CaV2Se4 in C2/m, No. 12 by PET-OMat-S (machine-learned potential) -> energy of formation -1.04 eV/atom
Cd3Hg2Zn3S8 in P3m1 by PET-OMat-S (machine-learned potential) -> energy of formation -0.55 eV/atom
ZnIn5 in Cmmm, No. 65 by PBEsol -> energy of formation 0.06 eV/atom
CsZn4Bi2As in P4/mmm by PET-OMat-S (machine-learned potential) -> energy of formation -0.13 eV/atom
CsLiAg4Bi2 in P3m1, No. 156 by optPBE-vdW (remark: doubtful: it includes the strain energy of another functional's geometry) -> energy of formation -0.11 eV/atom
Zn2Pb3SnS6 in P3m1, No. 156 by r2SCAN (remark: doubtful: it includes the strain energy of another functional's geometry) -> energy of formation -0.56 eV/atom
MnNi5In4 in P4/mmm, No. 123 by PBEsol -> energy of formation -0.11 eV/atom
PrFe2C2 in I4/mmm, No. 139 by optPBE-vdW (remark: doubtful) -> energy of formation -0.26 eV/atom
Fe5Co4Ni in P4/m, No. 83 by PBEsol -> energy of formation 0.00 eV/atom
LaMn2Si2N in Cmmm, No. 65 by r2SCAN (remark: doubtful: it includes the strain energy of another functional's geometry) -> energy of formation -0.65 eV/atom
Nb6FeBi2 in P-62m, No. 189 by MACE-MPA-0 (machine-learned potential) -> energy of formation 0.08 eV/atom
GdTlS2 in R-3m, No. 166 by r2SCAN -> energy of formation -1.70 eV/atom
AgCuIn2S4 in I-42m, No. 121 by PET-MAD-S 1.6 (machine-learned potential) -> energy of formation -0.62 eV/atom
MnFe15 in Pm-3m, No. 221 by r2SCAN -> energy of formation 0.03 eV/atom
Pb2Cd2ZnSe5 in Cm, No. 8 by HSE06 -> energy of formation -0.62 eV/atom
ScCuOS in R-3m by SevenNet-0 (machine-learned potential) -> energy of formation -1.93 eV/atom
Sc3RuGa2Zn3 in P-62m, No. 189 by HSE06 -> energy of formation -0.46 eV/atom
MgPt2Al in P4/mmm, No. 123 by SevenNet-l3i5 (machine-learned potential) -> energy of formation -1.01 eV/atom
HgIn4P4Se in R3m, No. 160 by PET-OMat-S (machine-learned potential) -> energy of formation -0.23 eV/atom
MnZrO3 in R3c, No. 161 by LDA (remark: doubtful: it includes the strain energy of another functional's geometry) -> energy of formation -2.85 eV/atom
Ir2Pt2Ni3Al7 in P4/mmm by r2SCAN+rVV10 -> energy of formation -0.85 eV/atom
C22H12Te4 in P-1, No. 2 by vdW-DF2 (remark: doubtful: it relaxed to a cell whose proportions differ from the given one's by over 8%) -> energy of formation 0.01 eV/atom
BaSr3Zr4O12 in P-42m, No. 111 by r2SCAN -> energy of formation -3.63 eV/atom
VMnIrCo in Pmmm, No. 47 by LDA -> energy of formation -0.30 eV/atom